Calculated properties

La2Si2O7 (P1, triclinic)
functional: HSEsol
computed widest gap near the Fermi level: 6.201 eV
computed gap between filled and empty levels: 6.201 eV

MgMnSi (P4/nmm, tetragonal), (100) facet, 9.5 Å film
functional: DFT (LDA)
density of states within about 0.2 eV of the Fermi level: 0.768 states/eV per atom
spin polarisation near the Fermi level: -10.17 %
largest spin moment on one atom: 2.262 μB

Sr2La4Sn3O2 (I4/mmm, tetragonal), (101) facet, 4.8 Å film
functional: DFT (r2SCAN)
ionization potential: 2.2 eV

NbSiSb (P4/nmm, tetragonal)
functional: TASK
density of states within about 0.2 eV of the Fermi level: 0.137 states/eV per atom

RbKNaSb (F-43m, cubic)
functional: DFT-PBEsol
remark: without LO-TO splitting
highest zone-center phonon: 128 cm-1

Ba3ZrFe2O9 (P-3m1, trigonal), substitutional potassium impurity at the barium site (KBa) (site 2 of 2), 1 in 9
functional: hybrid DFT (HSE06)
remark: doubtful: the cell isn't fully relaxed
substitution energy: 4.0 eV

Hf4ZrC5 (I4/m), (100) surface, 14.6 Å film
functional: DFT-PBEsol
density of states within about 0.2 eV of the Fermi level: 0.133 states/eV per atom

GdB2, (11-20) film, about 8 Å thick, with Y for the outermost Gd
functional: DFT (r2SCAN)
magnetic moment: 1.5 μB/atom

Zr3Ta2Ti3Si8 (Pm)
functional: hybrid DFT (HSE06)
density of states within about 0.4 eV of the Fermi level: 0.385 states/eV per atom

LaSi2TaO8 (I-4, tetragonal), substitutional chlorine impurity at the oxygen site (ClO) (site 2 of 2), 1 in 32
functional: hybrid DFT (HSE06)
mean distance from the doped site to its nearest neighbour: 2.596 Å
change in volume per atom: 10.36 %

MgNiF5 (C2/c, monoclinic), neutral interstitial oxygen (O_i), 28-atom cell
functional: GW (G0W0 from r2SCAN)
remark: not the ground state; doubtful
computed widest gap near the Fermi level: 3.317 eV
computed gap between filled and empty levels: 3.317 eV

tetragonal InTe, substitutional bismuth impurity at the indium site (BiIn) (4-fold site), 1 in 16
functional: OFR2
remark: doubtful: it includes the strain energy of another functional's geometry
substitution energy: 1.1 eV

UVC2 (Pnma), (100) surface, 5.5 Å film
functional: PBEsol+SOC
density of states within about 0.2 eV of the Fermi level: 1.359 states/eV per atom
largest orbital moment on one atom, in size: 0.771 μB

Pb7S5Se2 (P-1, triclinic)
functional: SG4
remark: doubtful: the gap is so narrow that the bands may be inverted
electron effective mass: 0.13 m_e

HfTiTe4 (P2/m), Y substituting for Hf, 1 in 4
functional: r2SCAN+SOC
density of states within about 0.4 eV of the Fermi level: 0.294 states/eV per atom

CeGa2 (P6/mmm), (11-20) surface, 6.3 Å film
functional: SevenNet-0 (machine-learned potential)
surface energy: 1.0 J/m2